First-principles data

(101)-oriented α-cristobalite SiO<sub>2</sub> with 4.9 × 10¹⁴ surface Cl atoms/cm², surface Si atom (bonded to 3 O and Cl; 2.4 Å below the surface's top heavy atom; one of 4 alike); r²SCAN+rVV10; Si–O bond length: 1.61 Å; Si–Cl bond length: 2.02 Å
dimerized Si(100) (2×1) fully covered by OH/H pairs, one per dimer, with the OH groups in line along one side of the row, surface Si atom (bonded to O and 2 Si, and to C of the adsorbate; 1.4 Å below the adsorbate-free surface's top heavy atom) beside reacted 3-hexyne (inserted into a surface Si-Si bond), coverage 0.85 per nm²; r²SCAN+rVV10 (remark: other products may be lower); Si–O bond length: 1.67 Å; minimum Si–Si bond length: 2.36 Å; largest bond length d(Si–Si): 2.37 Å; Si–C(ads) bond length: 1.90 Å